## amorphous SiO₂ with 4.1 OH/nm², (1-ethyl-1,4-cyclohexadiene)(ethylbenzene)ruthenium adsorbed on a full inhibitor layer of trimethoxy(propyl)silane (bound by Si(nPr)(OMe)3 + H* → SiC5H13O2* + CH4O; 2.8 per nm²), 1.45 nm² supercell
transition-state theory on HSE06-D3(BJ)//r²SCAN+rVV10 results
remark: not checked against measurements; crowded by its periodic images; one patch of a glass that a learned potential made; the slab has a lower form; with estimated vibrations
log10 of the rate coefficient for molecular desorption in s⁻¹ at 150 °C: 12.4